First-principles data

- TaZrCN (P3m1), +1.2% uniaxial strain parallel to [1-100]: PBE volume 12 Å³/atom
- CrNbS2Se2 (P2/m), -2.4% uniaxial strain parallel to [010]: vdW-DF2 density of states within about 0.2 eV of the Fermi level 0.372 states/eV per atom, spin polarisation near the Fermi level 14.51 %, largest spin moment on one atom 2.606 μB
- Mn5SbO12 (C2/m): LDA+U magnetic moment 0.9 μB/atom
- K3As (P63/mmc), on the lattice of K3P: PBEsol theoretical band gap 0.2 eV
- alpha′-Ag3In (Pm-3m), (111) in-plane biaxial strain of +1.6%, no out-of-plane cell relaxation: PBE (remark: doubtful) density of states within about 0.2 eV of the Fermi level 0.325 states/eV per atom
- TiSnS4, 2D sheet: rSCAN ionization potential 6.8 eV
- BSbO4 (I-4): PBEsol density 4.126 g/cm³, mean distance to the nearest neighbour 1.546 Å, lattice constant a 4.781 Å, lattice constant c 6.921 Å
- ordered Cd0.75Zn0.25Se (P21), +0.5% uniaxial strain parallel to [001]: PBE hole mass (harmonic mean over directions) 0.219 m_e, energy relative to the unstrained cell 0.092 meV/atom, uniaxial stress, positive in tension 0.208 GPa